DFT results

## [La(H2O)9]³⁺(aq) + C3H2O4²⁻(aq) ⇌ [La(C3H2O4)(H2O)8]⁺(aq) + H2O, ligand, in any protonation state: malonate
PBE0-D3(BJ)/SMD//B3LYP-D4 with 12 explicit outer waters results
remark: the same calculation in ωB97M-V/SMD missed its lab check; the method's mean absolute error on like measurements is 2.2 log units
log K for binding at 25 °C: 7.3

## α-cristobalite SiO2(101) with a single-silanol density of 4.9 nm⁻², band of the torsion of OH bonded to Si (mixed with the symmetric N-C stretch of CH3 bonded to N; the 2nd highest in wavenumber of 3 such; one mode per cell) at the reacting site after the step O-H* + SiMe2(NMe2)2 → O-SiMe(NMe2)2* + CH4, 1.6 nm² supercell
DFT (PBEsol) results
remark: such values missed their lab check in r2SCAN+rVV10; the product may have lower forms
harmonic frequency: 945 cm^-1

## gaseous SbOBr, name: bromooxoantimony
binary-encounter-Bethe (BEB) theory on Hartree-Fock orbitals with an ωB97M-V threshold results
remark: not checked against measurements
total cross section for ionization by electron impact at 100 eV: 8.83 Å²
total cross section for ionization by electron impact at 200 eV: 6.83 Å²
total cross section for ionization by electron impact at 500 eV: 3.93 Å²
total cross section for ionization by electron impact at 1000 eV: 2.36 Å²

## inward diffusion of F at the Rh(111) surface, 1.8 F atoms/nm², from its most stable site on the surface to that 2.15 to 4.3 Å deep
RPBE + harmonic transition-state theory on rescaled rev-vdW-DF2 geometries and vibrations results
remark: not checked against measurements; the saddle leads to a state with a displaced host atom
log10 k (k in s⁻¹) at 200 °C: -58.0
log10 k (k in s⁻¹) at 300 °C: -45.8
log10 k (k in s⁻¹) at 400 °C: -37.3

## 3-atom Al nanocluster on adsorbate-free beta-Si3N4(0001), lowest in energy among the heaped or upright isomers
r2SCAN+rVV10 results
remark: the surface is metastable, as it has a lower form
minimum intra-cluster Al-Al bond length: 2.47 angstrom
nearest-neighbor distance to a surface N atom: 1.84 angstrom
Hirshfeld-partitioned net spin moment on the supported cluster: 0.9 μ_B
cluster–support adhesion energy, E_adh (gas-phase cluster fixed in the adsorbed geometry as reference, positive for binding): 7.58 eV

## ZnO (P63mc) with Ti on 6.25% of the Zn sites (2.6×10²¹ cm⁻³), periodic array of neutral dopants, at the undoped r2SCAN lattice, no spin-orbit coupling
LAK on r2SCAN geometries results
remark: not checked against measurements; the band is ill-defined, so it's taken as rigid; dopant states pin the Fermi level, so the carrier count is an estimate
EF − EC: 1.628 eV

## freestanding Al2O3 thin film with (100) surfaces and 6 cation layers derived from the bulk θ structure (C2/m), indices based on a 11.8 × 2.9 × 5.6 Å unit cell, 2×1 supercell, coverage of 3 HF per 33 Å² on each side
r2SCAN on r2SCAN+rVV10 geometries results
remark: not checked against measurements; some molecules are loosely bound and turn easily; sensitive to the arrangement of H
abs(E_vac(top face) − E_vac(bottom face)): 0.00 eV

## the aqueous cleavage of the Si-O bond of Si(OSiH3)2F-OSiH3 (a cluster model of SiO2) by HF, 3 further explicit waters, etchant at 1 mol/L, associative path
ωB97M-V/C-PCM//B3LYP-D4 results
remark: this method missed its lab check
complexation free energy at 25 °C (reactant complex minus separated reactants): 34.7 kJ/mol
G_rel of the Si–F bond-forming, H-transfer transition state TS1 (25 °C, zero at separated reactants): 52.9 kJ/mol
ΔG(INT) vs. separated reactants (adduct, 25 °C): 44.5 kJ/mol
relative Gibbs energy of TS2 (Si-O cleavage and H transfer, 25 °C, separated reactants = 0): 47.2 kJ/mol
Gibbs free energy change from the separated reactants to the product complex at 25 °C: 35.0 kJ/mol

## gaseous W(tBu)Cl5, name: (tert-butyl)pentachlorotungsten
ωB97X-D3(BJ) results
maximum Cl–W–Cl valence angle: 169 deg

## protolytic elimination of HF from NbF5 + N2H4 to form Nb(NH2NH)F4 in the gas phase
ωB97M-V//ωB97X-D3(BJ) results
Eckart tunneling coefficient of the highest-lying transition state at 100 °C: 1
Eckart tunneling coefficient of the highest-lying transition state at 200 °C: 1
Eckart tunneling coefficient of the highest-lying transition state at 300 °C: 1
Eckart tunneling coefficient of the highest-lying transition state at 400 °C: 1

## wurtzite gallium nitride, Ge(N), charge +2, spin 3/2, about C3v symmetry, nucleus: Ga with 4 N at 1.92 to 1.96 Å, 5.0 Å from the atom with the most spin, mean of 6 alike
HSE06 hybrid DFT results
remark: the sign means little, as η is near 1
⁶⁹Ga quadrupole coupling constant: -11.4 MHz
asymmetry parameter of the electric-field-gradient (EFG) tensor: 0.94

## Be–Cl bond cleavage on electron attachment to gas-phase BeCl giving Cl⁻ and neutral Be
B2GP-PLYP-D3(BJ)//ωB97X-D3(BJ) results
remark: not checked against measurements
thermochemical onset at 0 K: 0.49 eV